{"formula": "Nb5MnPt4", "sg": "P4/mmm", "xc": "PET-OMat-S (machine-learned potential)", "ΔE_f [eV/atom]": -0.48}
{"formula": "InGa2N2Sb", "sg": "P3m1", "case": "on the lattice of InAl2N2Sb", "xc": "rev-vdW-DF2", "density of states within about 0.2 eV of the Fermi energy [states/eV per atom]": 0.199}
{"formula": "LiS", "sg": "P63/mmc", "case": "+3% biaxial strain in the (0001) plane", "xc": "MS-PBEl", "direction-averaged hole mass m_h (harmonic mean) [m_e]": 1.014, "E(ε) − E(0) [meV per atom]": 7.933, "avg. in-plane stress (+ = tension) [GPa]": 2.491}
{"formula": "Ca2TcO4", "sg": "I4/mmm", "xc": "DFT-r2SCAN", "ΔE_f [eV/atom]": -2.55}
{"formula": "BaAu2GeS2Se2", "sg": "P21212", "xc": "DFT (LDA)", "remark": "doubtful: it includes the strain energy of another functional's geometry", "ΔE_f [eV/atom]": -0.70}
{"formula": "V2CoMg", "sg": "F-43m", "xc": "PET-OMat-S (machine-learned potential)", "compression modulus [GPa]": 127}
{"formula": "TaCr5", "sg": "Cmmm", "xc": "DFT-HSE06", "remark": "doubtful: it includes the strain energy of another functional's geometry", "ΔE_f [eV/atom]": 0.91}
{"formula": "Ru2Ir9Co", "sg": "P4/mmm", "case": "+2.4% biaxial strain in the (001) plane, other dimensions held", "xc": "DFT-r2SCAN", "remark": "doubtful", "magnetization M [Bohr magnetons per atom]": 0.19}
{"formula": "Ag2MnF6", "sg": "C2/m", "xc": "MGGAC", "magnetization M [Bohr magnetons per atom]": 0.33}
{"formula": "Sn3HgSTe3", "sg": "R3m", "xc": "DFT (LDA)", "density of states within about 0.2 eV of the Fermi energy [states/eV per atom]": 0.161}
{"formula": "UPO", "sg": "P4/nmm", "xc": "DFT-r2SCAN", "remark": "doubtful", "Debye temperature from elastic constants [K]": 369.5}
{"formula": "Sn2MnReO6", "sg": "Fm-3m", "xc": "CHGNet 0.3.0 (machine-learned potential)", "lowest q = 0 optical phonon frequency ν_opt (minus sign if imaginary) [1/cm]": -205.6}
{"formula": "VCrFe4", "sg": "F-43m", "xc": "BEEF-vdW", "remark": "doubtful", "V/N [Å³/atom]": 12.1}
{"formula": "MgMn5Se6", "sg": "P-62m", "xc": "DFT-HSE06", "magnetization M [Bohr magnetons per atom]": 2.08}
{"formula": "Na4GaCl5", "sg": "C2/m", "case": "+1% biaxial strain in the (001) plane", "xc": "SevenNet-l3i5 (machine-learned potential)", "V/N [Å³/atom]": 24.5}
{"formula": "TaWCo6", "sg": "Pmm2", "case": "+1% biaxial strain in the (001) plane", "xc": "PBEsol+DMFT", "largest long-lived d-shell local moment in the paramagnetic state [Bohr magnetons]": 0.380, "largest unscreened (instantaneous) d-shell local moment [Bohr magnetons]": 1.476, "mass enhancement m*/m": 1.564}
{"formula": "IrCo2NiGa4", "sg": "R-3m", "xc": "GAM", "magnetization M [Bohr magnetons per atom]": 0.22}
{"formula": "Ti2MnIn", "sg": "P4/mmm", "case": "at 8 GPa", "xc": "MS2", "density of states within about 0.2 eV of the Fermi energy [states/eV per atom]": 0.348, "Fermi velocity averaged over the Fermi surface [10⁵ m/s]": 2.729}
{"formula": "InGa3Al2N6", "sg": "R3", "case": "-3% biaxial strain in the (11-20) plane, other dimensions held", "xc": "DFT-PBEsol", "direction-averaged hole mass m_h (harmonic mean) [m_e]": 0.600, "E(ε) − E(0) [meV per atom]": 30.45, "avg. in-plane stress (+ = tension) [GPa]": -14.58}
{"formula": "Sr3TiSnO7", "sg": "I4mm", "xc": "MACE-MPA-0+D3(BJ) (machine-learned potential)", "V/N [Å³/atom]": 13.7}
{"formula": "Xe", "sg": "Im-3m", "xc": "DFT (LDA)", "calculated smallest direct gap [eV]": 5.802, "expt.": "Xe (fcc, Fm-3m): band gap 9.3 eV"}
{"formula": "ZnV2S6", "sg": "C2/m", "xc": "PET-OMat-S (machine-learned potential)", "remark": "doubtful: it includes the strain energy of another functional's geometry", "ΔE_f [eV/atom]": -0.55}
{"formula": "BaSrHf2O6", "sg": "P4/mmm", "xc": "DFT-r2SCAN", "remark": "doubtful", "direction-averaged hole mass m_h (harmonic mean) [m_e]": 1.250}
{"formula": "Nb7Co6", "sg": "R-3m", "case": "at 4 GPa", "xc": "DFT-r2SCAN", "(V − V_0)/V_0 [%]": -1.706}